First-principles data

| Formula | Symmetry | Case | Functional | Remark | Result |
|---|---|---|---|---|---|
| structurally rearranged, initially clean (001) face of monoclinic ZrO<sub>2</sub> that has adsorbed 5.6 HBr molecules per square nanometer | - | removal of one surface atom as H2O(g), surface unit cell of 1.07 nm² | r2SCAN+rVV10 | not checked against measurements; a rebuilt layer, which a real surface needn't reach; an upper bound | energy of removal at the most favourable site found, using surface ligands where any are needed 1.47 eV |
| ordered Hf<sub>0.5</sub>Zr<sub>0.5</sub>O<sub>2</sub> | No. 7 | Sc<sub>Hf</sub>, polar o-phase, alternating Hf and Zr (001) layers, charge state +1, total spin S = 1, near-C1 point symmetry | DD-PBE0 on HSE06 geometries | a lower, rearranged state exists | integrated spin density summed over all Hf sites -0.02 electrons; integrated spin density summed over all O sites 2.08 electrons; integrated spin density summed over all Sc sites -0.02 electrons; integrated spin density summed over all Zr sites -0.04 electrons |
| O vacancy with 2 N in place of 2 O beside it near the interface of Al2O3 on Si(001) | - | in amorphous Al<sub>2</sub>O<sub>3</sub>, 0.2 Å from interface 1, where the upper (001) face of Si meets Al<sub>2</sub>O<sub>3</sub> | HISS | one site in one model; shallow levels aren't counted; includes a wider rearrangement of the stack; its rebonding leaves an atom further out short of a bond | energetically favored charge state with E<sub>F</sub> at the VBM of silicon 2 e; stable charge q with the Fermi energy at the bottom of the Si conduction band -2 e |
| diamond cubic silicon | - | Te<sub>Si</sub>–Au<sub>Si</sub> center, charge 0, spin 1/2, about Cs symmetry, nucleus: Si with 3 Si at 2.32 to 2.36 Å and 1 Au at 2.37 Å, 2.37 Å from the atom with the most spin, mean of 2 alike | HSE06 | the isotropic part lacks core polarization | weakest principal silicon-29 hyperfine coupling -77.0 MHz; intermediate-magnitude principal value of the ²⁹Si hyperfine tensor -78.5 MHz; ²⁹Si A-tensor eigenvalue of greatest magnitude -144 MHz |
| monoclinic (P21/c) Hf0.75Zr0.25O2 with Ba on 3.12% of the cation sites and compensating vacancies on 1.56% of the O sites | - | stress-free, one quasi-random Hf23Zr8BaO63 cell | r2SCAN+rVV10 | not checked against measurements | energy referenced to the polar Pca21 structure -25.7 meV per formula unit |
| Zn adatom on Cu(100) | - | - | transition-state theory on r2SCAN+rVV10 | this method missed its lab check on barriers; the prefactor is assumed, and may be tenfold off | single-path rate of place exchange between adatom and surface atom at 25 °C 0.00094 s⁻¹; single-path rate of place exchange between adatom and surface atom at 100 °C 1.3 s⁻¹; single-path rate of place exchange between adatom and surface atom at 250 °C 4800 s⁻¹; single-path rate of place exchange between adatom and surface atom at 400 °C 460000 s⁻¹ |
| reactant complex of the gas-phase ligand exchange Ti(CH3)CpCl2 + Al(CH3)3 → Ti(CH3)2CpCl + Al(CH3)2Cl | - | spin-zero state | ωB97X-D3(BJ) | - | S − S(separated reactants) at 298 K and 1 bar -174.2 J/(mol K); overall charge on the first reactant's atoms by Hirshfeld (stockholder) partitioning 0.25 e |
| zinc-blende GaP | F-43m | Ga on P's site, net spin 2 μB at charge 0 and 1 μB at charge -1 | HSE06 | the spin is unsure | configuration coordinate displacement ΔQ for the 0/-1 transition 2.27 amu^½ Å; maximum atomic displacement between charge states 0 and -1 0.12 Å |
| non-crystalline In-Zn oxide of metal composition In:Zn = 1:3 | - | O atom (bonded to 4 Zn; to 5 Zn without the defect; 2.29 Å from the defect) at an O vacancy (charge +2; the missing O was bonded to 4 Zn; nearest metals Zn at 1.8 Å, Zn at 1.9 Å, Zn at 2.0 Å, Zn at 2.1 Å and Zn at 3.0 Å) | r2SCAN | not checked against measurements; a learned potential made the glass; without the cell's charged background, about 0.2 eV higher per unit of positive charge; with the core hole its sign may differ | ΔE<sub>B</sub>(O 1s, initial state) with respect to the pristine-film O average 0.03 eV; initial-state oxygen 1s core-electron binding energy minus that of the same atom without the defect 0.29 eV |
| gas-phase silylation reaction Sb(N(CH<sub>3</sub>)<sub>2</sub>)3 + Si<sub>2</sub>H<sub>6</sub> → Sb(N(CH<sub>3</sub>)<sub>2</sub>)2(SiH<sub>3</sub>) + SiH<sub>3</sub>N(CH<sub>3</sub>)<sub>2</sub> | - | - | ωB97X-D3(BJ) | - | reaction entropy change ΔS at 298 K and a pressure of 1 bar 31.1 J/(mol K); zero-point energy correction to the reaction enthalpy 3.0 kJ/mol |
| bare Au(100) following fluorine adsorption, 17.8 × 10¹⁴ cm⁻² F added | - | surface unit cell of 1.34 nm² | rev-vdW-DF2//r2SCAN+rVV10 | a rebuilt layer, which a real surface needn't reach; r2SCAN+rVV10 missed its lab check on level shifts | vacuum level relative to the Fermi level 7.96 eV; shift in work function (ΔΦ) caused by the surface modification 2.65 eV |
| amorphous multicomponent oxide with In, Ga and Zn cations in a mole ratio of 3:1:1 | - | O atom (neighbours Zn at 1.91 Å (which has 4 O), In at 2.08 Å (5 O), In at 2.15 Å (5 O); 2.53 Å from the defect) at interstitial H (charge -1; as H on metal; nearest metals In at 1.9 Å, In at 2.2 Å, Ga at 2.8 Å, Zn at 2.9 Å and In at 2.9 Å) | HSE06 ΔSCF on r2SCAN geometries | not checked against measurements; a learned potential made the glass; usually not the lowest form at this charge; without the cell's charged background, about 0.2 eV higher per unit of positive charge | O 1s core-level binding energy shift relative to the O average in the defect-free film -0.70 eV |
| amorphous In-Ga-Zn oxide (In:Ga:Zn = 1:4:1) | - | Ga atom (bonded to 4 O; 3.97 Å from the defect) at an O vacancy (charge +2; the missing O was bonded to 2 Ga and 1 Zn; nearest metals Zn at 2.0 Å, Ga at 2.4 Å, Ga at 3.0 Å, Zn at 3.5 Å and In at 3.6 Å) | LAK on r2SCAN geometries | such values missed their lab check; a learned potential made the glass | C_Q(⁷¹Ga) 23.8 MHz |
| α-gallium nitride | - | Be<sub>i</sub>–In<sub>Ga</sub> center, Cs geometry, charge q = +2 | HSE06 at r2SCAN's lattice | - | ⟨d(Be–N)⟩ over 3 N neighbors of the defect Be 1.660 Å |
| an SnS-type monolayer of SiS | - | in a form with the cell's two metals shifted opposite ways, on the polar form's lattice | LDA | not checked against measurements; the gap closes away from the polar form, so it's sensitive to the k-mesh; the gap closes, so it's sensitive to the k-mesh | relative energy (polar phase set to zero) 382.65 meV per 4-atom cell |
| β-Si3N4 | P63/m | C on N's site next to a vacancy of N, on the N site with 3 Si neighbours at a mean 1.74 Å and the N site with 3 Si neighbours at a mean 1.74 Å, net spin 0 μB at charge -2 and 1 μB at charge -3 | r2SCAN | the pair isn't bound at some charges; such values missed their lab check | E<sub>rel</sub> (q = -2, from the q = -3 geometry) 0.88 eV; S (q = -2, from the q = -3 geometry) 14; effective vibrational energy ħΩ of the charge -2 state along the -2/-3 configuration coordinate 54 meV; E<sub>rel</sub> (q = -3, from the q = -2 geometry) 0.77 eV; S (q = -3, from the q = -2 geometry) 13; effective vibrational energy ħΩ of the charge -3 state along the -2/-3 configuration coordinate 50 meV |
| antipolar orthorhombic Pbca ZrO<sub>2</sub> with cation fractions of 6.25% aluminum and 6.25% tantalum | - | Zr<sub>28</sub>Al<sub>2</sub>Ta<sub>2</sub>O<sub>64</sub> SQS supercell, one configuration, matched to the polar phase's (001) plane at 0% biaxial strain, own lowest-energy orientation | PBEsol | not checked against measurements | energy above the polar Pca2_1 film 13.5 meV per formula unit |
| cation-codoped polar orthorhombic Hf<sub>0.5</sub>Zr<sub>0.5</sub>O<sub>2</sub> containing Mg (3.12% of cation sites) and W (3.12% of cation sites) | - | σ = 0, single SQS configuration, Hf<sub>15</sub>Zr<sub>15</sub>MgWO<sub>64</sub> | HSE06 on r2SCAN+rVV10 geometries | not checked against measurements | calculated electronic band gap (counting any defect levels) 3.85 eV |
| MgO | Fm-3m | Na on Mg's site next to Na on Mg's site, charge 0, spin 1, about D2h symmetry, nucleus: O with 5 Mg at 2.04 to 2.12 Å and 1 Na at 2.19 Å, 3.15 Å from the atom with the most spin, mean of 4 alike | PBEsol on HSE06 geometries | HSE06, which gave the structure, may spread the hole too far; not a gapped ground state in this method | isotropic part of the ¹⁷O hyperfine tensor -0.58 MHz; ¹⁷O anisotropic HFCC A<sub>aniso</sub> (A∥ = A<sub>iso</sub> + 2A_aniso) -2.23 MHz; ¹⁷O quadrupole coupling constant 0.61 MHz; site spin magnetisation (Voronoi-cell integration) 0.056 electrons |
| hydroxylated monoclinic HfO<sub>2</sub>(001) surface bearing 7.6 bridging OH per nm² | - | reaction O-TaCl4* + H2O → O-TaCl3(OH)* + HCl (co-reactant's ligand exchange; following O-H* + TaCl5 → O-TaCl4* + HCl; the grafted Ta is bonded to two O of the surface), 1.06 nm² surface cell | HSE06-D3(BJ)//r2SCAN+rVV10 | r2SCAN+rVV10 missed its lab check on barriers; a higher saddle may lie on the way; other bonds change too; the barrier may be largely the molecule's release from another site; the path ends above the lowest product, and the step's own rise may be far lower | overall energy barrier including desorption (largest rise from any state to a subsequent one) 1.46 eV |
| bare NiAl(110) | - | ordered monolayer of the thiol C12H26S (R-SH → RS* + ½ H2, R = dodecyl), 3.46 molecules per nm², 2 per cell | rev-vdW-DF2 | this kind of calculation missed its lab check; such tilts were far too large | average chain tilt angle with respect to the surface normal 55 degrees |
| tantalum nitride (Ta<sub>5</sub>N<sub>6</sub>) | No. 193 | O<sub>i</sub>, lowest-energy site, O coordinated by 3 Ta and 4 N | r2SCAN | the real crystal is probably full of vacancies, unlike this ideal one | smallest ħω of the three localized O modes in a rigid host lattice 56 meV; second-lowest of the three local vibrational mode energies of O (host atoms fixed) 81 meV; highest of the three localised-mode energies of oxygen (frozen host) 85 meV |
| the reaction Ru(C6H6)(tmm)* → Ru(CH2C(CH)CH2)(C6H6)* + H* on Ru(0001) precovered with 3.1 tmm per nm² | - | 1.59 nm² cell, tmm: trimethylenemethane | harmonic transition-state theory on r2SCAN+rVV10//rev-vdW-DF2 | the same calculation in rev-vdW-DF2 missed its lab check on clean surfaces' barriers; may be too fast, as any rise to the separated fragments isn't counted | 200 °C forward rate constant, log10(k/s⁻¹) -8.9; 300 °C forward rate constant, log10(k/s⁻¹) -5.2; 400 °C forward rate constant, log10(k/s⁻¹) -2.6; log10 of the reactive sticking coefficient at 300 °C, neglecting site blocking by the layer -16.9 |
| non-crystalline Ga-Zn oxide of metal composition Ga:Zn = 1:1 | - | 12 O atoms (those within 4 Å of the defect) at interstitial H (charge -1; as H on metal; nearest metals Ga at 1.6 Å, Zn at 2.2 Å, Ga at 2.5 Å, Zn at 2.9 Å and Zn at 3.0 Å) | r2SCAN | not checked against measurements; a learned potential made the glass; usually not the lowest form at this charge; without the cell's charged background, about 0.2 eV higher per unit of positive charge | average defect-induced change in the initial-state O 1s binding energy of the same atoms -0.15 eV |
| organosilica glass (SiCOH) with Si:CH3 = 3:1 (model composition Si<sub>30</sub>C<sub>10</sub>O<sub>55</sub>H<sub>30</sub>) | - | reaction Si-O + H2S → Si-SH + H-O of one molecule with one Si-O bond, scission of a representative 1.62 Å bond, with 4 O around the attacked silicon and 2 Si subtending 137° at the leaving oxygen | r2SCAN on r2SCAN+rVV10 geometries | barely checked against measurements; the glass is a bond-switching model; probably about 0.2 eV too low, to judge by coupled cluster on molecules; the attacked bond doesn't fully break | E(TS) − E(free molecule) − E(empty glass) 2.14 eV; activation barrier ΔE‡ referenced to the molecule's most stable precursor state at the bond 1.95 eV |
| the reaction MoO2I2* + Al* → MoO2I* + AlI* on Mo(110) precovered with 14.3 Al per nm² | - | 1.12 nm² cell | RPBE//rev-vdW-DF2 | only an estimate, as no saddle converged | transition-state destabilization relative to the clean surface, both energies referenced to the gas (positive = less stable) 1.83 eV |
| wurtzite AlN | P63mc | C on N's site next to a vacancy of Al, net spin 1 μB at charge +3 and 0 μB at charge +2 | DD-r2SCAN + one-dimensional multiphonon theory with HSE06 coupling | it has rearranged away from the named sites; the same atoms are lower as another defect; an unsure charge correction; the carrier changes its orbital on the way; from an extrapolated curve; the repulsion is overstated; such values missed their lab check badly, and real capture can be far faster | direct NMP hole capture cross section, 300 K, charge state +2 3e-21 cm² |
| non-crystalline In-Ga oxide of metal composition In:Ga = 1:5 | - | O atom (bonded to 3 Ga; 2.82 Å from the defect) at an O vacancy (charge 0; the missing O was bonded to 3 Ga; nearest metals Ga at 1.4 Å, Ga at 1.7 Å, Ga at 2.8 Å, Ga at 3.1 Å and Ga at 3.3 Å) | r2SCAN | not checked against measurements; a learned potential made the glass; includes a lasting rearrangement of the glass; with the core hole its sign may differ | ΔE<sub>B</sub>(O 1s, initial state) with respect to the pristine-film O average -0.06 eV; initial-state oxygen 1s core-electron binding energy minus that of the same atom without the defect -0.40 eV |
| anatase TiO2 | I41/amd | Ge on Ti's site, net spin 1 μB at charge +1 and 0 μB at charge 0 | HSE06 | from an extrapolated curve; such values missed their lab check | E<sub>rel</sub> (q = +1, from the q = 0 geometry) 1.07 eV; S (q = +1, from the q = 0 geometry) 24 |
| gas-phase dissociative electron attachment e⁻ + GeH(OMe)3 → Ge(OMe)3 + H⁻ | - | - | CCSD(T)//ωB97X-D3(BJ) | not checked against measurements | 0 K thermochemical limit for the reaction 2.85 eV |
| Al8SbAs7 | F-43m | interstitial Li, an ordered alloy | DD-RSH-CAM | a lower state may be missing; this method missed its lab check | highest stable charge state 1 e; minimum stable charge q<sub>min</sub> 0.00 e |
| SiH<sub>3</sub>* on NbSi<sub>2</sub>(10-12) (Si-terminated) with 16.3 F per nm² pre-adsorbed | - | 1.53 nm² surface supercell | optB88-vdW//rev-vdW-DF2 | the same calculation in rev-vdW-DF2 missed its lab check on clean surfaces; the surface itself rearranges; the layer rearranges into a higher form than its reference, and a lower one may exist; the layer has a lower arrangement that the search missed; may include a further rebuilding of the surface | E<sub>f</sub> (vs. SiH<sub>4</sub>(g), H<sub>2</sub>(g)) 0.38 eV; adsorption energy penalty vs. the clean surface (positive = weaker binding) 1.23 eV |